DFT results

Cs₄SSe (R-3m); r²SCAN+D4; mean electronic relative permittivity 3.288; long-wavelength refractive index (mean over directions) 1.813; birefringence (extraordinary less ordinary index) 0.001
MgZn₅Se₆ (P3m1); N12; mean electronic relative permittivity 6.393; long-wavelength refractive index (mean over directions) 2.528; birefringence (extraordinary less ordinary index) -0.010
Ag2HgCl2Br2 (C2); GGA-PBEsol (remark: doubtful); mean electronic relative permittivity 4.525; long-wavelength refractive index (mean over directions) 2.127
half-Heusler TaPtGa; GGA-PBEsol (remark: doubtful); mean electronic relative permittivity 20.64; mean lattice thermal conductivity at 300 K 29.04 W/(m K); mean lattice thermal conductivity at 300 K with a single isotope of each element 29.50 W/(m K); long-wavelength refractive index (mean over directions) 4.544
BaAu₂SiSe₄ (I222); GGA-PBEsol (remark: doubtful); mean electronic relative permittivity 8.334; long-wavelength refractive index (mean over directions) 2.887
Ca₂PtSe (R-3m); GGA-PBEsol (remark: doubtful); mean electronic relative permittivity 10.55; mean lattice thermal conductivity at 300 K 2.124 W/(m K); lattice thermal conductivity across the c axis at 300 K 1.992 W/(m K); lattice thermal conductivity along the c axis at 300 K 2.388 W/(m K); mean lattice thermal conductivity at 300 K with a single isotope of each element 2.141 W/(m K); long-wavelength refractive index (mean over directions) 3.247
chalcopyrite MgSiAs2 (I-42d), +3.6% shear strain between [001] and [100]; EV93; mean electronic relative permittivity 8.971; long-wavelength refractive index (mean over directions) 2.995
TlPS2TeSe (P1); r²SCAN (remark: doubtful); mean electronic relative permittivity 8.374; long-wavelength refractive index (mean over directions) 2.894
Mg2Si2PSbAs2 (C2), +3% biaxial strain in the (001) plane; r²SCAN (remark: doubtful); mean electronic relative permittivity 9.451; long-wavelength refractive index (mean over directions) 3.074
BeHgZnS₃ (Imm2), +1.5% (100) biaxial strain, out-of-plane dimension fixed; GGA-PBEsol (remark: doubtful); mean electronic relative permittivity 7.114; long-wavelength refractive index (mean over directions) 2.667
RbTlAu₂I₄ (I222); GGA-PBEsol; mean electronic relative permittivity 5.564; long-wavelength refractive index (mean over directions) 2.359
Ga₂Ge₂O₇ (Fd-3m); r²SCAN+D3(BJ); mean electronic relative permittivity 4.383; long-wavelength refractive index (mean over directions) 2.093; birefringence (extraordinary less ordinary index) 0.000
Mg₃HgS₄ (P-43m), (110)-plane biaxial strain: +2%; EV93; mean electronic relative permittivity 4.497; long-wavelength refractive index (mean over directions) 2.121
Sr₄O₂I₃Br (Cm); GGA-PBEsol; mean electronic relative permittivity 3.966; long-wavelength refractive index (mean over directions) 1.992
BiNbO₄ (Cmc2₁), +2.25% uniaxial deformation along [010], cell otherwise fixed; r²SCAN+D3(BJ); mean electronic relative permittivity 5.837; long-wavelength refractive index (mean over directions) 2.416
Sb₂InGaS₆ (R3); r²SCAN; mean electronic relative permittivity 9.610; long-wavelength refractive index (mean over directions) 3.100
CsH2P (Amm2); r²SCAN+D3(BJ); mean electronic relative permittivity 3.622; long-wavelength refractive index (mean over directions) 1.903
MgSnBr₆ (R-3); GGA-PBEsol (remark: doubtful); mean electronic relative permittivity 5.280; long-wavelength refractive index (mean over directions) 2.298
RbKZrF₆ (P312); r²SCAN; mean electronic relative permittivity 1.868; long-wavelength refractive index (mean over directions) 1.367; birefringence (extraordinary less ordinary index) -0.027
CsInTe (P3m1); r²SCAN; mean electronic relative permittivity 6.398; long-wavelength refractive index (mean over directions) 2.530
PbB2ZrO6 (R-3); GGA-PBEsol; mean electronic relative permittivity 4.320; long-wavelength refractive index (mean over directions) 2.078; birefringence (extraordinary less ordinary index) -0.115
PbHgS₂ (P3m1); GGA-PBEsol (remark: doubtful); mean electronic relative permittivity 9.347; long-wavelength refractive index (mean over directions) 3.057
Cs₂Se (Fdd2); EV93; mean electronic relative permittivity 3.574; long-wavelength refractive index (mean over directions) 1.891
Bi₂ScAlO₆ (R3); N12; mean electronic relative permittivity 5.783; long-wavelength refractive index (mean over directions) 2.405; birefringence (extraordinary less ordinary index) -0.071